Calculated properties

r²SCAN ΔSCF on r²SCAN+rVV10 geometries predicts that a Hf atom (bonded to 4 I, and to 2 F of the surface) of intact adsorbed HfI4 on fluorinated (-111) facet of m-HfO2 (θ_F = 18.3 nm⁻²) (surface concentration Γ = 0.76 nm⁻²) (remark: its lab check passed, but had no case like this; the surface is metastable, as it has a lower form; at best metastable, as a reacted form is lower; a bond of the surface opens; less sure for a transition metal in a compound) has a ΔEB(Hf 4f7/2) relative to the substrate line of -0.80 eV, a Hf 4f7/2 initial-state shift vs. the substrate line of -0.42 eV and a core-hole screening contribution to the Hf 4f7/2 BE shift relative to the substrate signal of -0.38 eV.